Calculated properties

At the rev-vdW-DF2//r²SCAN+rVV10 level, the reaction AlMe3 → AlC2H6* + CH3* (AlMe3 = trimethylaluminium) on amorphous SiO₂ with 4.1 OH/nm² (cell footprint 1.45 nm²) (remark: not checked against measurements; one patch of a glass that a learned potential made; the slab has a lower form) shows a ΔEr for forming the adsorbed products from the non-interacting reactants of -2.45 eV.

According to r²SCAN+rVV10, pseudomorphic tantalum on palladium (111) (2 ML) (remark: the program warned about an electronic state; the slab's magnetism may be an artefact) has a workfunction of 5.36 eV, a nearest-neighbor distance from the first layer to substrate Pd of 2.74 angstrom, a Bader charge per atom in the first layer of 0.44 e, an abs(μ_spin) per atom (Hirshfeld, top layer) of 0.00 μB and a first moment of the top layer's d-projected DOS relative to EF of 1.04 eV.

According to HSE06-D3(BJ)//r²SCAN+rVV10, the etch step F2(g) → F (on a further Si) + F (on its neighbour Si and the site's own Si), with the surface's Si-Si (the named bond) parted (the first reaction of F2 near the Si-Si back bond of (*Si)2(*SiF)SiF) on Si(100)-(2×1) slab fully F-capped at the dimers, one F per dimer atom (simulation cell with a 1.18 nm² cross-section parallel to the surface) (remark: not checked against measurements) has an adsorption energy E_ads prior to reaction, with negative values for exothermic adsorption of -0.03 eV and an energy of reaction, separated reactants to product of -5.59 eV.

At the DFT-r2SCAN level, B/Lu co-substituted wurtzite AlN with cation-site fractions of 16.7% B and 16.7% Lu (fully relaxed, single Al₃₂B₈Lu₈N₄₈ SQS, single domain) (remark: not checked against measurements) shows a C11 of 303 GPa, a C12 of 132 GPa, a C13 of 116 GPa, a C33 of 273 GPa and a C44 of 102 GPa.

According to rev-vdW-DF2, BNB* on Mo(110) has a d(B_ads–Mo_surf), shortest of 2.12 angstrom, a d(N_ads–Mo_surf), shortest of 2.31 angstrom and a B–N bond distance in the adsorbate of 1.38 angstrom.

According to DFT (LDA), Gd-substituted Al₀.₈₃Sc₀.₁₇N in the layered hexagonal phase, kept flat, with Gd at 8.33% cation-site occupancy (stress-free, Al₃₆Sc₈Gd₄N₄₈ SQS supercell, one configuration) (remark: not checked against measurements) has a lattice constant a of 3.402 angstrom and a cell parameter c of 4.284 angstrom.

At the rev-vdW-DF2 level, bond cleavage in adsorbed SiI₃N(C(CH₃)(NCH(CH₃)₂))(CH(CH₃)₂) yielding the adsorbates iPr-amd and SiI₃ on silicon-terminated NiSi₂(111) (iPr-amd: N,N'-diisopropylacetamidinate) shows a breaking N-Si bond distance at the TS of 3.02 angstrom, an imaginary frequency of the transition state (magnitude, rigid slab) of 51 1/cm, a net Bader charge on the adsorbate in the activated complex of -0.88 e and a ΔZPE‡ (forward) of -0.05 eV.

At the r²SCAN-D4//PBE0-D3(BJ) level, the gas-phase reaction WCp2H2 + HF → WCpH2F + CpH (remark: not checked against measurements) shows an enthalpy of reaction at 298 K of 105.2 kJ/mol.

According to ωB97M-V//ωB97X-D3(BJ), the gas-phase dissociative electron attachment e⁻ + Fe(CO)4(OH2) → Fe(CO)3(OH2)⁻ (as loosely held pieces) + CO (remark: not checked against measurements; the double hybrid and the other functionals disagree; a ground state's spin is unsure) has a thermochemical threshold Eth(0 K) of -0.07 eV.

At the HSE06 (relaxed in HSE06) level, interstitial H in amorphous In-Ga-Zn oxide (In:Ga:Zn = 2:1:3) (mean over sites) (remark: a learned potential made the glass; not checked against measurements; some of its traps are shallow in r2SCAN, and may ionise in a larger cell) shows a hydride-to-hydroxyl conversion energy at charge -1 with two electrons trapped beside the OH of -0.52 eV.

According to RPBE + Boltzmann transport, Ni₂CaSi₂ (I4/mmm) (remark: the same calculation in r2SCAN missed its lab check) has an electrical resistivity due to phonon scattering at 673 K, current along a of 34.8 uOhm cm, a ρc(673 K), phonon-limited of 31.2 uOhm cm and a phonon-limited electrical resistivity at 673 K, averaged over directions of 33.5 uOhm cm.

According to ωB97M-V//ωB97X-D3(BJ), Zn(NH₂)⁺ formation from gaseous ZnCl(NH₂)⁺ by neutral loss of Cl (remark: not checked against measurements) has a reaction energy for dissociation at 0 K of 3.19 eV.